DFT results

Q: What does LAK on r2SCAN geometries give for an O atom (bonded to 2 Ga and 1 Zn; 2.88 Å from the defect) at interstitial H (charge -1; as a hydroxyl; nearest metals Zn at 2.6 Å, Zn at 2.6 Å, In at 2.7 Å, Ga at 2.8 Å and Ga at 3.1 Å) in amorphous InGaZnO4 of low density (4.75 g/cm³) (remark: such values missed their lab check; a learned potential made the glass; metals trap two of the electrons, and in HSE06 such forms are almost never as stable as charge +1)?
A: The electric quadrupole coupling constant C_Q of the O-17 nucleus is -4.46 MHz.